According to HISS, a (110)-oriented Y2FeIrGa4 surface (Amm2) (film 8.9 angstroms in thickness) (remark: not the ground state; doubtful: it includes the strain energy of another functional's geometry) has a surface energy σ of 1.7 J m⁻².

According to DFT-PBEsol, a (0001)-oriented MnNi3 surface (R-3m) (film 10.1 angstroms in thickness) has a net magnetic moment μ of 1.2 μB/atom.

According to DFT-PBEsol, Ta4Pd (Fmmm) has an atomic volume of 17 A^3/atom.

At the HSEsol level, Pt5Cu (C2/m) shows an electronic DOS in a window of about ±0.2 eV centered on the Fermi energy of 0.742 states/eV per atom.

According to hybrid DFT (HSE06), a (001)-oriented slab of MgIn8 (approx. thickness 10 Å, Ga instead of the outermost In) has a calculated bandgap energy of 0.0 eV.

According to DFT-PBEsol, BaIrGe (P213) has a bulk modulus K of 76 GPa.

According to hybrid DFT (HSE06), a (100)-oriented MgCu2SiSe4 surface (I-42m) (film 14.2 angstroms in thickness) has a conduction band minimum below the vacuum level of 4.7 eV.

At the hybrid DFT (HSE06) level, a (010)-oriented Rb2LiAs surface (Cmcm) (film 20.5 angstroms in thickness) (remark: doubtful: the run may have ended in a false, metastable or unconverged electronic or spin state) shows a calculated bandgap energy of 0.7 eV.

According to DFT-PBEsol, Cs2NaLi2Br5 (C2/m) has an atomic volume of 31 A^3/atom.

At the DFT (r2SCAN) level, a scandium atom occupying a silver lattice site (Sc_{Ag}) in AgInSe2 (AISe) (R-3m) (site fraction 1/7) shows an electronic DOS in a window of about ±0.4 eV centered on the Fermi energy of 0.154 states/eV per atom.

At the HSEsol level, a (001)-oriented Mn4CuS8 surface (F-43m) (film 13.8 angstroms in thickness) (remark: not the ground state) shows a net magnetic moment μ of 1.0 μB/atom.

According to hybrid DFT (HSE06), a (10-10)-oriented Zr3IrRh2Zn3 surface (P-62m) (film 6.3 angstroms in thickness) has an electronic DOS in a window of about ±0.2 eV centered on the Fermi energy of 0.405 states/eV per atom.

According to optB88-vdW, a neutral germanium self-interstitial (Ge_{i}) in ScRu2Ge2 (I4/mmm) (25 atoms per supercell) has an electronic DOS in a window of about ±0.4 eV centered on the Fermi energy of 0.499 states/eV per atom.

According to HISS, a zirconium atom occupying a tin lattice site (Zr_{Sn}) in Au5Sn (R32) (site fraction 1/4) has an electronic DOS in a window of about ±0.4 eV centered on the Fermi energy of 0.259 states/eV per atom.

According to HSE06+D3, a two-dimensional crystal of MgSn3O4 (C2/m) (2-layer slab) has a conduction band minimum below the vacuum level of 2.8 eV.

At the DFT (r2SCAN) level, an iron atom occupying a tungsten lattice site (Fe_{W}) in hexagonal tungsten silicide (P6222) (site fraction 1/9) shows a net μ_spin per cell of 2.031 Bohr magnetons and a max. atomic spin moment ms of 2.095 Bohr magnetons.

At the DFT-PBEsol level, Ba2CdP2 (Cmc21) shows an atomic volume of 30 A^3/atom.

According to r2SCAN+SOC, a (101)-oriented Ba5Mg4Ga surface (P4/mmm) (film 8.1 angstroms in thickness) (remark: doubtful) has an electronic DOS in a window of about ±0.2 eV centered on the Fermi energy of 1.112 states/eV per atom.

According to DFT (r2SCAN), Cl substituting for S in a sheet of TiS2 (1 in 24) has a lattice constant a of 3.425 Å, a thickness between the outermost atoms of 2.869 Å, a mean distance between the dopant and its 3 nearest neighbours of 2.589 Å and a change in the in-plane area per atom of 0.015 %.

At the MACE-MPA-0 (machine-learned potential) level, a neutral selenium antisite on the nickel site (Se_{Ni}) (4-fold site) in PdNi5Se8 (I-4m2) (28-atom cell, μi = μi(pure element)) shows a defect formation enthalpy ΔHf of 1.7 eV.

At the DFT-PBEsol level, neutral boron at an interstitial site (B_{i}) in Pd3Cu13 (Amm2) (32 atoms per supercell) shows an electronic DOS in a window of about ±0.4 eV centered on the Fermi energy of 0.297 states/eV per atom.

At the DFT (r2SCAN) level, a (110)-oriented Sr4RhAg2 surface (C2/m) (film 13.2 angstroms in thickness) shows an average nearest-neighbor distance of 2.915 Å, a separation of the film's two opposite outermost atomic planes of 12.14 Å and a shortest interatomic distance d_min of 2.831 Å.

At the hybrid DFT (HSE06) level, an arsenic atom occupying a tellurium lattice site (As_{Te}) (3-fold site) in BaScAuTe3 (Cmcm) (site fraction 1/18) (remark: doubtful: the run may have ended in a false, metastable or unconverged electronic or spin state) shows a calculated largest eigenvalue gap in the neighborhood of the Fermi level of 0.829 eV and a calculated occupied-unoccupied gap of 0.000 eV.

At the hybrid DFT (HSE06) level, the (001) surface of Ag6Al (C2/m) (6.3 Å film) (remark: doubtful) shows a vacuum work function of 4.0 eV.